{"formula": "CCr₃Ge", "sg": "Cmcm", "xc": "DFT-r2SCAN", "C11 [GPa]": 300, "C12 [GPa]": 66.8, "C13 [GPa]": 45.4, "C22 [GPa]": 212, "C23 [GPa]": 128, "C33 [GPa]": 267}